Simulation summary

Calculations on solute Na atoms in NiSi2 (No. 225) (chemical potentials bounded by the elemental phases or spontaneous vacancy formation, competing compounds not considered) with RPBE on r²SCAN geometries (remark: not checked against measurements) yield an equilibrium Ea for interstitial diffusion from the ground-state site, Ni-rich of 4.34 eV and an equilibrium Ea for interstitial diffusion from the ground-state site, Si-rich of 3.87 eV.